Calculated properties

compound; system; theory; remark; overall energy of reaction per atom etched [eV]
F-covered amorphous Al2O3 (7.2 F atoms/nm²); reaction Al* + 3 F* + SiH4(g) → Al vacancy + AlHF2(g) + SiH3F(g) at a top Al atom (originally bonded to 2 O and 2 F), A = 1.11 nm² per surface cell; HSE06-D3(BJ)//r2SCAN+rVV10; "r2SCAN+rVV10 missed its lab check on which materials etch; one patch of a glass that a learned potential made; the surface is metastable, as it has a lower form"; 3.66